DFT results

At the PBEsol ΔSCF on r2SCAN+rVV10 geometries level, a surface Ti atom (bonded to 6 Si, and to C of the adsorbate; 0.1 Å above the adsorbate-free surface's top heavy atom) beside reacted Mo(CO)6 (split into C6MoO5 (on Si and Ti) and O (on Si and Ti)) on bare C54-TiSi2(001) (coverage 0.64 per nm²) (remark: its lab check passed, but had no case like this; the thin slab distorts; the surface is metastable, as it has a lower form; other products may be lower) shows a Ti 2p3/2 CLS relative to the substrate component of 0.66 eV.
At the HSE06 ΔSCF on r2SCAN+rVV10 geometries level, a surface Ti atom (bonded to 5 O, and to Br of the adsorbate; 1.6 Å below the adsorbate-free surface's top heavy atom; one of 4 alike) beside intact adsorbed HfBr4 on hydroxylated anatase TiO<sub>2</sub>(001) surface (4.7 terminal OH/nm²) (0.78 nm⁻² coverage) (remark: its lab check passed, but had no case like this; the real surface's full reconstruction is left out; less sure, as electrons probably drifted into a level that the hole pulls down; less sure for a transition metal in a compound) shows a Ti 2p3/2 CLS relative to the substrate component of -0.56 eV.
At the r2SCAN ΔSCF on r2SCAN+rVV10 geometries level, a surface Ti atom (bonded to 5 N, and to C of the adsorbate; 0.1 Å above the adsorbate-free surface's top heavy atom) beside intact adsorbed HCHO on bare TiN (100) substrate (0.86 nm⁻² coverage) (remark: its lab check passed, but had no case like this) shows a Ti 2p3/2 CLS relative to the substrate component of 0.30 eV, a Ti 2p3/2 CLS in the initial-state approximation, relative to the substrate peak of 0.25 eV and a final-state contribution to the Ti 2p3/2 core-level shift relative to the substrate peak of 0.05 eV.